Relaxed structures from a DFT study of the reaction H(g) + Cl* → HCl(g) (abstraction by a radical) at a surface Sn atom next to Ge on Cl-covered Ge(001)-2×1

They can include metastable forms and reference structures, such as a clean host or a free molecule. Learned potentials proposed many of the starting structures, and made any amorphous part.

A slab (Cl16Ge111H33Sn, net moment 1 μB), relaxed in r2SCAN+rVV10 with the first 64 atoms held:
161
Lattice="16.001 0 0 0 16.001 0 0 0 30" pbc="T T F"
H 2 0.829 6
H 6 0.829 6
H 10.001 0.829 6
H 14.001 0.829 6
H 2 3.171 6
H 6 3.171 6
H 10.001 3.171 6
H 14.001 3.171 6
H 2 4.829 6
H 6 4.829 6
H 10.001 4.829 6
H 14.001 4.829 6
H 2 7.171 6
H 6 7.171 6
H 10.001 7.171 6
H 14.001 7.171 6
H 2 8.83 6
H 6 8.83 6
H 10.001 8.83 6
H 14.001 8.83 6
H 2 11.172 6
H 6 11.172 6
H 10.001 11.172 6
H 14.001 11.172 6
H 2 12.83 6
H 6 12.83 6
H 10.001 12.83 6
H 14.001 12.83 6
H 2 15.172 6
H 6 15.172 6
H 10.001 15.172 6
H 14.001 15.172 6
Ge 2 2 7
Ge 6 2 7
Ge 10.001 2 7
Ge 14.001 2 7
Ge 2 6 7
Ge 6 6 7
Ge 10.001 6 7
Ge 14.001 6 7
Ge 2 10.001 7
Ge 6 10.001 7
Ge 10.001 10.001 7
Ge 14.001 10.001 7
Ge 2 14.001 7
Ge 6 14.001 7
Ge 10.001 14.001 7
Ge 14.001 14.001 7
Ge 0 2 8.414
Ge 4 2 8.414
Ge 8.001 2 8.414
Ge 12.001 2 8.414
Ge 0 6 8.414
Ge 4 6 8.414
Ge 8.001 6 8.414
Ge 12.001 6 8.414
Ge 0 10.001 8.414
Ge 4 10.001 8.414
Ge 8.001 10.001 8.414
Ge 12.001 10.001 8.414
Ge 0 14.001 8.414
Ge 4 14.001 8.414
Ge 8.001 14.001 8.414
Ge 12.001 14.001 8.414
Ge 4.027 0 9.821
Ge 7.973 0 9.822
Ge 12.032 0 9.819
Ge 15.975 0 9.822
Ge 4.024 3.998 9.82
Ge 7.978 4.001 9.825
Ge 12.026 4.001 9.825
Ge 15.974 3.999 9.82
Ge 4.028 8 9.825
Ge 7.972 8.001 9.824
Ge 12.023 8 9.828
Ge 15.971 8.001 9.822
Ge 4.025 12.002 9.82
Ge 7.979 12 9.825
Ge 12.026 11.999 9.825
Ge 15.974 12.002 9.82
Ge 2.001 0 11.159
Ge 10.005 0 11.153
Ge 1.998 4 11.159
Ge 10.003 4.011 11.173
Ge 1.998 8.001 11.159
Ge 9.993 8.001 11.17
Ge 1.999 12.002 11.159
Ge 10.003 11.99 11.173
Ge 5.998 0 11.305
Ge 14.003 0 11.307
Ge 5.998 3.994 11.299
Ge 14.004 3.999 11.306
Ge 6.002 8.001 11.314
Ge 14 8.001 11.312
Ge 5.998 12.008 11.299
Ge 14.004 12.002 11.306
Ge 2.001 2 12.535
Ge 10.005 1.997 12.531
Ge 1.994 6 12.534
Ge 1.994 10.002 12.534
Ge 2.001 14.001 12.535
Ge 10.005 14.004 12.532
Ge 9.991 6.011 12.562
Ge 9.991 9.99 12.562
Ge 5.998 1.997 12.762
Ge 14.004 1.999 12.763
Ge 5.992 5.986 12.754
Ge 14.004 5.995 12.763
Ge 5.992 10.015 12.754
Ge 14.004 10.006 12.763
Ge 5.998 14.004 12.762
Ge 14.004 14.002 12.763
Ge 0.091 2 14.078
Ge 3.911 2 14.079
Ge 8.091 1.976 14.068
Ge 11.915 1.998 14.076
Ge 8.059 5.938 14.087
Ge 0.089 6.001 14.085
Ge 3.908 5.994 14.069
Ge 11.923 6.003 14.084
Ge 0.089 9.999 14.085
Ge 3.909 10.008 14.069
Ge 11.923 9.999 14.084
Ge 8.06 10.063 14.086
Ge 0.091 14 14.078
Ge 3.911 14.001 14.08
Ge 8.091 14.026 14.068
Ge 11.916 14.004 14.076
Ge 0.74 -0.001 15.333
Ge 3.261 0 15.334
Ge 8.747 0 15.333
Ge 11.267 0.001 15.335
Ge 0.738 3.998 15.336
Ge 3.26 4.001 15.334
Ge 8.741 3.955 15.322
Ge 11.262 3.997 15.329
Ge 0.757 8 15.339
Ge 3.276 8.001 15.316
Ge 0.738 12.001 15.336
Ge 3.26 12.001 15.336
Ge 8.741 12.046 15.321
Ge 11.263 12.005 15.33
Ge 11.402 8.001 15.4
Sn 8.717 8.001 15.558
Cl 8 0 17.35
Cl 8.005 3.992 17.344
Cl 4.037 8.002 17.326
Cl 12.385 8.001 17.314
Cl 8.004 12.009 17.342
Cl 0.002 0 17.353
Cl 3.999 0.001 17.355
Cl 12.005 -0.001 17.354
Cl 4.002 4.007 17.352
Cl 11.979 4.003 17.357
Cl 15.996 3.997 17.354
Cl 0.103 8.001 17.386
Cl 4.001 11.996 17.354
Cl 11.979 11.999 17.358
Cl 15.997 12.004 17.355
Cl 7.932 8 17.749
H 8.337 7.996 22.119

A slab (Cl15Ge111H32Sn, net moment 1 μB), relaxed in r2SCAN+rVV10 with the first 64 atoms held:
159
Lattice="16.001 0 0 0 16.001 0 0 0 30" pbc="T T F"
H 2 0.829 6
H 6 0.829 6
H 10.001 0.829 6
H 14.001 0.829 6
H 2 3.171 6
H 6 3.171 6
H 10.001 3.171 6
H 14.001 3.171 6
H 2 4.829 6
H 6 4.829 6
H 10.001 4.829 6
H 14.001 4.829 6
H 2 7.171 6
H 6 7.171 6
H 10.001 7.171 6
H 14.001 7.171 6
H 2 8.83 6
H 6 8.83 6
H 10.001 8.83 6
H 14.001 8.83 6
H 2 11.172 6
H 6 11.172 6
H 10.001 11.172 6
H 14.001 11.172 6
H 2 12.83 6
H 6 12.83 6
H 10.001 12.83 6
H 14.001 12.83 6
H 2 15.172 6
H 6 15.172 6
H 10.001 15.172 6
H 14.001 15.172 6
Ge 2 2 7
Ge 6 2 7
Ge 10.001 2 7
Ge 14.001 2 7
Ge 2 6 7
Ge 6 6 7
Ge 10.001 6 7
Ge 14.001 6 7
Ge 2 10.001 7
Ge 6 10.001 7
Ge 10.001 10.001 7
Ge 14.001 10.001 7
Ge 2 14.001 7
Ge 6 14.001 7
Ge 10.001 14.001 7
Ge 14.001 14.001 7
Ge 0 2 8.414
Ge 4 2 8.414
Ge 8.001 2 8.414
Ge 12.001 2 8.414
Ge 0 6 8.414
Ge 4 6 8.414
Ge 8.001 6 8.414
Ge 12.001 6 8.414
Ge 0 10.001 8.414
Ge 4 10.001 8.414
Ge 8.001 10.001 8.414
Ge 12.001 10.001 8.414
Ge 0 14.001 8.414
Ge 4 14.001 8.414
Ge 8.001 14.001 8.414
Ge 12.001 14.001 8.414
Ge 4.026 0 9.821
Ge 7.973 0 9.821
Ge 12.03 0 9.821
Ge 15.974 0 9.822
Ge 4.026 3.999 9.821
Ge 7.98 4.001 9.825
Ge 12.025 4.002 9.828
Ge 15.973 3.999 9.82
Ge 4.029 8 9.823
Ge 7.972 8.001 9.822
Ge 12.028 8 9.825
Ge 15.971 8.001 9.822
Ge 4.026 12.002 9.821
Ge 7.98 12.001 9.825
Ge 12.025 11.998 9.828
Ge 15.973 12.002 9.82
Ge 2 0 11.159
Ge 10.002 0 11.155
Ge 1.998 4 11.157
Ge 10 4.011 11.178
Ge 1.999 8 11.157
Ge 9.997 8 11.162
Ge 1.998 12.001 11.157
Ge 10 11.99 11.178
Ge 5.998 0 11.305
Ge 14.002 0 11.308
Ge 6.002 3.994 11.3
Ge 14.004 4 11.309
Ge 6.001 8.001 11.31
Ge 14.002 8 11.312
Ge 6.002 12.007 11.3
Ge 14.004 12.001 11.309
Ge 2 2 12.534
Ge 10.001 1.997 12.535
Ge 1.994 6 12.532
Ge 1.995 10.001 12.532
Ge 2 14.001 12.534
Ge 10.001 14.004 12.535
Ge 9.997 6.022 12.561
Ge 9.998 9.979 12.56
Ge 6 1.997 12.761
Ge 14.002 2 12.764
Ge 6.005 5.989 12.753
Ge 14.004 5.999 12.768
Ge 6.005 10.012 12.753
Ge 14.005 10.002 12.768
Ge 6 14.004 12.761
Ge 14.002 14.001 12.764
Ge 0.09 2 14.078
Ge 3.912 2 14.076
Ge 8.087 1.978 14.075
Ge 11.913 1.999 14.078
Ge 0.092 6.005 14.088
Ge 3.916 5.991 14.057
Ge 8.069 5.993 14.091
Ge 11.921 6.011 14.087
Ge 0.092 9.996 14.088
Ge 3.917 10.011 14.057
Ge 8.069 10.007 14.091
Ge 11.921 9.991 14.087
Ge 0.09 14.001 14.078
Ge 3.912 14.002 14.076
Ge 8.087 14.022 14.075
Ge 11.913 14.002 14.078
Ge 0.741 0 15.333
Ge 3.261 0 15.332
Ge 8.746 -0.001 15.339
Ge 11.266 0 15.336
Ge 0.741 3.999 15.334
Ge 3.262 4.002 15.329
Ge 8.733 3.983 15.296
Ge 11.254 4.002 15.322
Ge 0.774 8 15.345
Ge 3.294 8.001 15.3
Ge 0.742 12.001 15.334
Ge 3.263 12 15.329
Ge 8.734 12.017 15.295
Ge 11.255 12 15.322
Ge 11.367 8.001 15.408
Sn 8.657 8 15.714
Cl 4.006 4.009 17.348
Cl 8.005 4.055 17.328
Cl 4.106 8.001 17.299
Cl 12.459 8.001 17.27
Cl 8.006 11.944 17.328
Cl 4.007 11.993 17.347
Cl 0.004 -0.001 17.354
Cl 4.001 0.001 17.351
Cl 8.004 -0.001 17.358
Cl 12.008 0.001 17.355
Cl 0.002 3.996 17.354
Cl 11.96 4.007 17.356
Cl 0.148 8 17.401
Cl 0.002 12.004 17.354
Cl 11.961 11.995 17.355
